A neutral Ta vacancy (site 2 of 2) in PtSnTa2Se8 (P3m1) (36-atom cell, from the pure elements) was studied in PET-OMat-S (machine-learned potential) (remark: doubtful: it includes the strain energy of another functional's geometry), where its E_f equals 2.71 eV. Within r²SCAN, the (101) surface of BaLa2O2 (I4/mmm) (4.1 Å film) is found to have a theoretical direct gap Eg,dir of 0.285 eV.